## gas-phase reaction Mg(acac)2(AsH3) → Mg(acac)2 + AsH3, acac: acetylacetonato
PBE0-D3(BJ) results
remark: a ligand is only loosely held
Mg-As distance to the leaving ligand in the reactant: 3.837 Å
total Wiberg-Mayer bond order to the leaving ligand: 0.00
Bader charge on the leaving ligand in the reactant: 0.00 e
electronic dissociation energy to unrelaxed fragments: 19 kJ/mol